crystal	symmetry	case	functional	remark	result
PbFe2Cl6	No. 162	with the lattice vectors of PbMn2Cl6	DFT-HSE06	-	magnetization M 0.89 Bohr magnetons per atom
La2CdO4	No. 64	-	DFT-PBEsol	-	absorption edge at α = 10 μm⁻¹ 3.928 eV; R(589 nm) 16.31 %; index of refraction at 589 nm 2.355; imaginary refractive index (589 nm) 0.001; index of refraction at 193 nm 2.064; imaginary refractive index (193 nm) 1.285
Cd2SnZn2Te5	No. 9	-	DFT-PBEsol	doubtful: the cells may differ in a second way, such as a distortion that only some of them made, so their differences needn't come from the stated change	total energy with respect to the Imm2-ordered phase -9.303 meV atom⁻¹
Co2CuAl	No. 123	-	DFT-PBEsol	-	wavenumber of the lowest-lying optical phonon at the Brillouin zone centre (negative if imaginary) 152.3 cm⁻¹